At the r2SCAN+rVV10 level, melt-quenched amorphous As0.31Te0.69 (remark: a learned potential made the glass) shows a material density of 5.526 g/cm³, a Young modulus of 20.7 GPa, a mean coordination number of 2.43, an average bond length d_avg of 2.709 Å and a formation energy E_f of 0.122 eV atom⁻¹.
According to r2SCAN+rVV10, melt-quenched amorphous Bi0.5Te0.5O1.75 (remark: a learned potential made the glass) has a material density of 6.953 g/cm³, a Young modulus of 38.1 GPa, a mean cation coordination number of 4.80, an average bond length d_avg of 2.193 Å and a formation energy E_f of -1.23 eV atom⁻¹.
According to r2SCAN+rVV10, melt-quenched amorphous Sb0.07Se0.13S0.8 (remark: a learned potential made the glass) has a material density of 2.628 g/cm³, a Young modulus of 10.9 GPa, an average bond length d_avg of 2.186 Å and a formation energy E_f of 0.0614 eV atom⁻¹.
According to r2SCAN+rVV10, melt-quenched amorphous Y0.44Al0.3Hf0.26O1.63 (remark: a learned potential made the glass) has a material density of 5.939 g/cm³, a Young modulus of 129 GPa, a mean cation coordination number of 5.86, an average bond length d_avg of 2.138 Å and a formation energy E_f of -3.66 eV atom⁻¹.
According to r2SCAN+rVV10, melt-quenched amorphous Al0.5Nb0.35Ti0.15O1.925 (remark: a learned potential made the glass) has a material density of 3.948 g/cm³, a Young modulus of 114 GPa, a mean cation coordination number of 5.10, an average bond length d_avg of 1.893 Å and a formation energy E_f of -3.07 eV atom⁻¹.
According to r2SCAN+rVV10, melt-quenched amorphous Ta0.64Ba0.36O1.96 (remark: a learned potential made the glass) has a material density of 6.884 g/cm³, a Young modulus of 64.3 GPa, a mean cation coordination number of 6.39, an average bond length d_avg of 2.337 Å and a formation energy E_f of -3.19 eV atom⁻¹.
At the r2SCAN+rVV10 level, melt-quenched amorphous Ge0.22Te0.78 (remark: a learned potential made the glass) shows a material density of 5.432 g/cm³, a Young modulus of 19.3 GPa, a mean coordination number of 2.57, an average bond length d_avg of 2.714 Å and a formation energy E_f of 0.0769 eV atom⁻¹.
At the r2SCAN+rVV10 level, amorphous Al43B30Si27 oxynitride with 5% N (remark: a learned potential made the glass) shows a material density of 2.498 g/cm³, a Young modulus of 81.6 GPa, a mean cation coordination number of 3.87, an average bond length d_avg of 1.656 Å and a formation energy E_f of -2.80 eV atom⁻¹.
According to a learned potential, melt-quenched amorphous SiAlYOxNy (Si:Al:Y = 65:29:6, O:N = 76:24) has a mass density ρm of 2.805 g/cm³, an atomic density (N) of 78.30 atoms/nm³ and a mean cation coordination number of 4.21.
According to r2SCAN+rVV10, melt-quenched amorphous Al0.95Hf0.05O1.525 (remark: a learned potential made the glass) has a material density of 3.628 g/cm³, a Young modulus of 171 GPa, a mean cation coordination number of 4.72, an average bond length d_avg of 1.831 Å and a formation energy E_f of -3.25 eV atom⁻¹.
According to r2SCAN+rVV10, melt-quenched amorphous Ga0.3Sb0.07S0.63 (remark: a learned potential made the glass) has a material density of 3.385 g/cm³, a Young modulus of 32.2 GPa, an average bond length d_avg of 2.330 Å and a formation energy E_f of -0.528 eV atom⁻¹.
At the r2SCAN+rVV10 level, melt-quenched amorphous Ge0.2Si0.2Sb0.29Te0.31 (remark: a learned potential made the glass) shows a material density of 5.150 g/cm³, a Young modulus of 34.5 GPa, a mean coordination number of 3.17, an average bond length d_avg of 2.650 Å and a formation energy E_f of 0.101 eV atom⁻¹.
At the r2SCAN+rVV10 level, amorphous B55Al45 oxide (remark: a learned potential made the glass) shows a material density of 2.451 g/cm³, a Young modulus of 79.8 GPa, a mean cation coordination number of 3.74, an average bond length d_avg of 1.615 Å and a formation energy E_f of -2.81 eV atom⁻¹.
At the r2SCAN+rVV10 level, melt-quenched amorphous Ga0.16Ge0.25Se0.59 (remark: a learned potential made the glass) shows a material density of 4.649 g/cm³, a Young modulus of 28.2 GPa, a mean coordination number of 2.96, an average bond length d_avg of 2.440 Å and a formation energy E_f of -0.340 eV atom⁻¹.
According to DFT (r2SCAN), melt-quenched amorphous Ni0.55Si0.22P0.23 (remark: a learned potential made the glass) has a material density of 6.229 g/cm³, a mean coordination number of 9.48, an average bond length d_avg of 2.435 Å and a formation energy E_f of -0.340 eV atom⁻¹.
At the r2SCAN+rVV10 level, amorphous In33Ga29Zn21Sn17 oxide (remark: a learned potential made the glass) shows a material density of 6.160 g/cm³, a Young modulus of 108 GPa, a mean cation coordination number of 5.15, an average bond length d_avg of 2.044 Å and a formation energy E_f of -1.80 eV atom⁻¹.
At the r2SCAN+rVV10 level, melt-quenched amorphous Al0.54Mg0.23Si0.23O1.5 (remark: a learned potential made the glass) shows a material density of 2.900 g/cm³, a Young modulus of 119 GPa, a mean cation coordination number of 4.44, an average bond length d_avg of 1.823 Å and a formation energy E_f of -3.10 eV atom⁻¹.
According to r2SCAN+rVV10, melt-quenched amorphous SiCaYOxNy (Si:Ca:Y = 50:32:18, O:N = 53:47) (remark: a learned potential made the glass) has a material density of 3.345 g/cm³, a Young modulus of 109 GPa, a mean cation coordination number of 4.97, an average bond length d_avg of 2.120 Å and a formation energy E_f of -2.37 eV atom⁻¹.
At the r2SCAN+rVV10 level, melt-quenched amorphous La0.84Hf0.11Zr0.05O1.58 (remark: a learned potential made the glass) shows a material density of 6.588 g/cm³, a Young modulus of 85.9 GPa, a mean cation coordination number of 6.46, an average bond length d_avg of 2.411 Å and a formation energy E_f of -3.70 eV atom⁻¹.
At the r2SCAN+rVV10 level, melt-quenched amorphous Ge0.2Si0.49Te0.31 (remark: a learned potential made the glass) shows a material density of 4.213 g/cm³, a Young modulus of 52.1 GPa, a mean coordination number of 3.38, an average bond length d_avg of 2.470 Å and a formation energy E_f of 0.114 eV atom⁻¹.
According to r2SCAN+rVV10, melt-quenched amorphous Hf0.49Ba0.3Ti0.13Al0.08O1.66 (remark: a learned potential made the glass) has a material density of 6.778 g/cm³, a Young modulus of 88.5 GPa, a mean cation coordination number of 6.23, an average bond length d_avg of 2.313 Å and a formation energy E_f of -3.52 eV atom⁻¹.
According to r2SCAN+rVV10, melt-quenched amorphous Al0.54Ba0.25Si0.16Sr0.05O1.43 (remark: a learned potential made the glass) has a material density of 3.731 g/cm³, a Young modulus of 72.4 GPa, a mean cation coordination number of 5.01, an average bond length d_avg of 2.189 Å and a formation energy E_f of -3.23 eV atom⁻¹.
At the r2SCAN+rVV10 level, melt-quenched amorphous HfYOxNy (Hf:Y = 61:39, O:N = 78:22) (remark: a learned potential made the glass) shows a material density of 7.926 g/cm³, a Young modulus of 134 GPa, a mean cation coordination number of 6.07, an average bond length d_avg of 2.196 Å and a formation energy E_f of -3.30 eV atom⁻¹.
At the DFT (r2SCAN) level, a-Fe0.83P0.17 (remark: a learned potential made the glass) shows a material density of 7.198 g/cm³, a mean coordination number of 12.4, an average bond length d_avg of 2.574 Å and a formation energy E_f of -0.0738 eV atom⁻¹.
According to DFT (r2SCAN), amorphous Fe35Ni31Co23Hf11 (remark: a learned potential made the glass) has a material density of 9.562 g/cm³, a mean coordination number of 12.5, an average bond length d_avg of 2.600 Å and a formation energy E_f of -0.0444 eV atom⁻¹.
At the r2SCAN+rVV10 level, melt-quenched amorphous Ge–S (50 at.% Ge and 50 at.% S) (remark: a learned potential made the glass) shows a material density of 3.679 g/cm³, a Young modulus of 35.2 GPa, an average bond length d_avg of 2.372 Å and a formation energy E_f of -0.165 eV atom⁻¹.
At the DFT (r2SCAN) level, melt-quenched amorphous Fe0.57B0.25P0.18 (remark: a learned potential made the glass) shows a material density of 6.464 g/cm³, a mean coordination number of 10.8, an average bond length d_avg of 2.384 Å and a formation energy E_f of -0.0640 eV atom⁻¹.
At the a learned potential level, melt-quenched amorphous Ge0.06Sb0.17Se0.647S0.123 shows a mass density ρm of 4.385 g/cm³ and an atomic density (N) of 32.97 atoms/nm³.
At the r2SCAN+rVV10 level, amorphous 88.3SiO2–6.4La2O3–5.3TiO2 (mol%) (remark: a learned potential made the glass) shows a material density of 2.871 g/cm³, a Young modulus of 66.3 GPa, a mean cation coordination number of 4.27, an average bond length d_avg of 1.778 Å and a formation energy E_f of -3.08 eV atom⁻¹.
At the r2SCAN+rVV10 level, amorphous Si47La28Al25 oxynitride with 35% N (remark: a learned potential made the glass) shows a material density of 4.117 g/cm³, a Young modulus of 117 GPa, a mean cation coordination number of 4.86, an average bond length d_avg of 2.068 Å and a formation energy E_f of -2.57 eV atom⁻¹.
According to r2SCAN+rVV10, melt-quenched amorphous In0.51Sn0.49O1.75 (remark: a learned potential made the glass) has a material density of 6.808 g/cm³, a Young modulus of 121 GPa, a mean cation coordination number of 5.75, an average bond length d_avg of 2.112 Å and a formation energy E_f of -1.77 eV atom⁻¹.
According to r2SCAN+rVV10, melt-quenched amorphous Ga0.12Ge0.25Te0.42Se0.21 (remark: a learned potential made the glass) has a material density of 5.146 g/cm³, a Young modulus of 24.5 GPa, a mean coordination number of 2.86, an average bond length d_avg of 2.589 Å and a formation energy E_f of -0.138 eV atom⁻¹.